α-Si3N4 (No. 159), Br_N, Wyckoff 6c, CN = 3 (Si), d_avg = 1.73 Å by DD-RSH-CAM => nearest-neighbour Br–Si distance, charge state -2 2.44 Å, off-centre displacement of the Br atom at charge -2 2.51 Å, nearest-neighbour Br–Si distance, charge state -3 2.52 Å, off-centre displacement of the Br atom at charge -3 2.37 Å, nearest-neighbour Br–Si distance, charge state -4 2.54 Å, off-centre displacement of the Br atom at charge -4 2.45 Å
diamond cubic Si (Fd-3m), Br on Si's site by DFT-r2SCAN => nearest-neighbour Br–Si distance, charge state 0 2.57 Å, off-centre displacement of the Br atom at charge 0 0.50 Å